Calculated properties

a freestanding (100)-oriented ZrO2 thin film 6 cation layers thick, cut from the ferroelectric orthorhombic Pca2_1 phase (polar axis c, with 2 NH3 taken up on each face per 26 Å² cell) was studied in r2SCAN on r2SCAN+rVV10 geometries (remark: not checked against measurements), where its specific surface energy (mean of both faces, relative to the crystal and free NH3 at 0 K) equals 0.48 J m⁻², its relative energy ΔE taking the bulk m-phase (P21/c) and isolated NH3 at 0 K as zero equals 179.0 meV per cation, its parent bulk phase energy with the monoclinic (P21/c) bulk set to zero equals 50.0 meV per cation and its E_ads per NH3 on the clean slab (negative if exothermic) equals -0.822 eV. a free-standing Hf0.5Zr0.5O2 slab (parent phase: tetragonal P42/nmc, orientation: (101), cation layers: 3) (indexed on a 3.6 × 3.6 × 5.2 Å cell, Hf and Zr in alternate planes, bare) was studied in r2SCAN on r2SCAN+rVV10 geometries (remark: not checked against measurements; it may have no barrier to the lower form; only metastable), where its specific surface energy (mean of both faces) equals 1.26 J m⁻², its total energy relative to the bulk m-phase (P21/c) equals 707.5 meV per cation and its magnitude of the vacuum-level step across the film equals 0.04 eV. Within r2SCAN on r2SCAN+rVV10 geometries, a free-standing HfO2 slab (parent phase: tetragonal P42/nmc, orientation: (001), cation layers: 6) (indexed on a 3.6 × 3.6 × 5.2 Å cell, with 2 HF taken up on each face per 25 Å² cell) (remark: not checked against measurements; it may have no barrier to the lower form; only metastable) is found to have a specific surface energy (mean of both faces, relative to the crystal and free HF at 0 K) of -0.63 J m⁻², a relative energy ΔE taking the bulk m-phase (P21/c) and isolated HF at 0 K as zero of -20.1 meV per cation and an E_ads per HF on the clean slab (negative if exothermic) of -1.681 eV.